With r²SCAN, we obtain for the (3-1-21) surface of Fe12Rh (space group R-3) a work function of 4.06 eV. With r2SCAN+U, we obtain for CaZn15V16O48 (space group #1) a shear modulus of 47 GPa and a Young's modulus of 129 GPa. Calculations on Sr16Cr7VSb8O48 (space group #87) with r2SCAN+U yield a volume of 12.3 Å³ per atom. With r²SCAN, we obtain for Pd6S (space group P-31c) a bulk modulus of 154 GPa. Calculations on interstitial B in MnGeN2 (space group Pna21) with r²SCAN yield a change of the cell's net moment with one B atom added of 1 μB. With PBEsol, we obtain for the (110) surface of Ta3Ge (space group P42/n) a work function of 3.85 eV. Calculations on the point defect V_Zn^{0} in MgZn2As2 (space group #164) (at the Zn-rich extreme) with r2SCAN+rVV10 yield a defect formation energy of 0.93 eV. With r2SCANh, we obtain for La12Ag3MgGaGe3S28 (space group #143) (treated as non-magnetic) a theoretical least direct gap of 2.77 eV and a density of 4.79 g/cm³. Calculations on Lu2Ir5B4 (space group #69) with r²SCAN yield a net moment of 0.00 μB per atom. Calculations on RhSbTe (space group #198) with DD-r2SCANH with spin-orbit coupling yield a theoretical band gap of 0.66 eV. Calculations on AgAlSeS (space group #9) with r²SCAN yield an electronic permittivity by r2SCAN of 5.68. With r2SCAN, against HSE06's band edges, we obtain for the point defect H_i in SiP2O7 (space group #176) a defect's donor level, below the conduction-band bottom of 3.49 eV, a defect's deepest level, from the nearer band edge of 3.49 eV, a defect's acceptor level, above the valence-band top of 4.69 eV and a formation energy of interstitial H⁺ at the valence-band top, from H2 gas of -1.97 eV. Calculations on the point defect H_i in Sr4Sn4O11 (space group #1) with r2SCAN, against HSE06's band edges yield a formation energy of interstitial H⁺ at the valence-band top of -0.34 eV. Calculations on MgV2O5 (space group #63) with r2SCAN+rVV10 yield a theoretical band gap of 1.66 eV. With r²SCAN, we obtain for CaCuBi (space group #194) a density of 6.97 g/cm³, an energy above competing phases of 51 meV/atom, a cohesive energy of 3.33 eV/atom and a states at Fermi level of 0.03 per eV per atom. With r2SCAN+rVV10, we obtain for BaZr4S8 (01-15) (space group #166) a surface energy of 0.54 J/m².